Calculated properties

crystal & space group & case & theory & formation energy [eV per atom] \\
\hline
Sb$_{0.733}$Bi$_{1.267}$Te$_3$ & R$\bar{3}$m, no. 166 & random solid solution & r2SCAN+rVV10 & -0.22 \\
Zn$_{0.267}$Mg$_{0.733}$SiAs$_2$ & I$\bar{4}$2d, no. 122 & random solid solution & DFT-r2SCAN & -0.38 \\
Ta5Ni4P4 & I4/m & - & DFT-r2SCAN & -0.84 \\
Pt$_2$Si$_{0.75}$Sn$_{2.25}$ & P6$_3$/mmc, no. 194 & random solid solution & DFT-r2SCAN & -0.47 \\